Simulation summary

We ran transition-state theory on ωB97M-V//r2SCAN+rVV10 on the reaction [C2H3O2]* + Ru(tmm)(CO)3 → [C2H3O2]Ru(tmm)(CO)2* + CO (Ru(tmm)(CO)3 = tricarbonyl(trimethylenemethane)ruthenium) at a full inhibitor layer of acetic acid (bound by AcOH + OH* → C2H3O2* + H2O; 3.4 per nm²) on amorphous SiO2 film surface with an areal OH density of 4.1/nm² (A = 1.45 nm², P = 10 Pa) (remark: not checked against measurements; an unconfirmed saddle; one patch of a glass that a learned potential made; the slab has a lower form; with estimated vibrations) and found that its Arrhenius activation energy for reaction from the adsorbed state (250 °C) is 1.67 eV, its log10 k_fwd (k_fwd in s⁻¹, adsorbed reactant) at 250 °C is -4.2, its log10(k_−1/s⁻¹) for the reverse step at 250 °C is 7.0 and its log10 of the reaction probability per surface collision at 250 °C is -16.5.
We ran transition-state theory on r2SCAN+rVV10 on the reaction Hf(MeCp)2Me(OMe) → C14H19HfO* + H* (by C-H scission; Hf(MeCp)2Me(OMe) = methoxo(methyl)bis(methylcyclopentadienyl)hafnium) at a full inhibitor layer of pyridine (bound by pyridine → pyridine*; 2.5 per nm²), less one molecule per cell, on bare ruthenium(0001) (A = 1.57 nm², P = 10 Pa) (remark: not checked against measurements; an unconfirmed saddle; with estimated vibrations) and found that its Arrhenius activation energy for reaction from the adsorbed state (250 °C) is 0.24 eV, its log10(A / s⁻¹) for the reaction from the adsorbed state at 250 °C is 13.1, its log10 k_fwd (k_fwd in s⁻¹, adsorbed reactant) at 250 °C is 10.8, its log10(k_−1/s⁻¹) for the reverse step at 250 °C is 4.7 and its log10 of the reaction probability per surface collision at 250 °C is 0.0.
When the reaction O-H* + Si(nPr)(OMe)3 → O-Si(nPr)(OMe)2* + MeOH (Si(nPr)(OMe)3 = trimethoxy(propyl)silane) on hydroxylated monoclinic ZrO2(-111), with 4.5 bridging OH per nm² (1.33 nm² cell, gas at 10 Pa) is calculated with transition-state theory on r2SCAN+rVV10 (remark: this method missed its lab check on sticking probabilities; includes a rearrangement of the surface), the Arrhenius activation energy for reaction from the adsorbed state (250 °C) is 0.55 eV, the log10(A / s⁻¹) for the reaction from the adsorbed state at 250 °C is 13.2 and the log10 k_fwd (k_fwd in s⁻¹, adsorbed reactant) at 250 °C is 7.9.
We ran transition-state theory on optB88-vdW//r2SCAN+rVV10 on the reaction Hf(NMe2)4 → C8H23HfN4* + H* (by C-H scission; Hf(NMe2)4 = tetrakis(dimethylamido)hafnium) at a full inhibitor layer of benzaldehyde (bound by benzaldehyde → C7H5O* + ½ H2; 2.0 per nm²) on bare tungsten(110) (A = 1.48 nm², P = 10 Pa) (remark: not checked against measurements; with estimated vibrations) and found that its Arrhenius activation energy for reaction from the adsorbed state (250 °C) is 0.54 eV, its log10 k_fwd (k_fwd in s⁻¹, adsorbed reactant) at 250 °C is 7.9, its log10(k_−1/s⁻¹) for the reverse step at 250 °C is 3.6 and its log10 of the reaction probability per surface collision at 250 °C is -5.9.